r²SCAN+D3(BJ) gives Cs3RbCu2As2 (Pm) a m_h* (harmonic average over directions) of 1.156 m_e.

r2SCAN meta-GGA predicts that monoclinic BaSrV2O7 (C2) has a m_h* (harmonic average over directions) of 3.215 m_e and a maximum zone-centre vibrational frequency of the computational cell of 912.9 cm-1.

HSE06 hybrid DFT predicts that kesterite-type Cu2ZnGeSe4 has a m_h* (harmonic average over directions) of 0.276 m_e.

DFT (PBEsol) predicts that orthorhombic CaSn2Te3 (Immm) (remark: doubtful) has a m_h* (harmonic average over directions) of 0.094 m_e.